Computed values

compound & space group & functional & d(log moment)/d(log volume) & bulk modulus under hydrostatic loading [GPa] \\
\hline
EuAl4 & I4/mmm & r²SCAN & -0.06 & 60.3 \\